Simulation summary

Al3Ga8Zn2 (Cmmm)
functional: DFT (r2SCAN)
3p-projected electron count per Al site in the occupied bands: 1.9
Al 3p-band center vs. EF (occupied states): -5.01 eV